First-principles data

[DFT-PBEsol] Y3CuO6 (#2): calculated largest E_g near the Fermi energy = 2.865 eV, calculated energy separation between the highest filled and lowest empty states = 0.845 eV
[vdW-DF2] BaYAgS2Se (#63), arsenic replacing selenium (As_Se), sublattice concentration 1/6 (remark: doubtful: the moment doesn't fit the electron count, so bands are partly filled on this k-mesh): calculated largest E_g near the Fermi energy = 1.235 eV, calculated energy separation between the highest filled and lowest empty states = 0.000 eV
[r2SCAN+rVV10] NbMnFeAl (F-43m), Ta substituting for Nb, 1 in 8: energy of substitution = 0.04 eV
[rVV10] LiZrMn2Se6 (#164), neutral zirconium antisite on the selenium site (Zr_Se) (next to 3 Li and 3 Mn), periodic cell with 30 atoms: DOS near E_F (about ±0.4 eV) = 0.518 states/eV per atom, spin polarization near the Fermi level = 12.69 %, net μ_spin per cell = 20.31 μ_B, maximum site-projected spin moment = 3.548 μ_B
[DFT-r2SCAN] ordered Sn0.375Si0.625 (#156), aluminum replacing silicon (Al_Si) (site 4 of 5), 20% Al substitution: lattice constant a = 4.090 angstrom, lattice constant c = 14.22 angstrom, avg. dopant–NN distance (4 neighbors) = 2.533 angstrom, volumetric strain based on volume per atom = 2.712 %
[DFT-PBEsol] Sc2BiS (#166), selenium replacing sulfur (Se_S), sublattice concentration 1/7: DOS near E_F (about ±0.4 eV) = 0.568 states/eV per atom
[DFT-PBEsol] ScMo2Fe9 (#166), neutral scandium antisite on the molybdenum site (Sc_Mo), periodic cell with 36 atoms: DOS near E_F (about ±0.4 eV) = 1.235 states/eV per atom, spin polarization near the Fermi level = -3.12 %, net μ_spin per cell = 28.87 μ_B, maximum site-projected spin moment = 1.669 μ_B
[PET-MAD-S 1.6 (machine-learned potential)] ordered In0.5Ga0.5S0.25Te0.75 (#8): atomic volume = 26.0 Å³/atom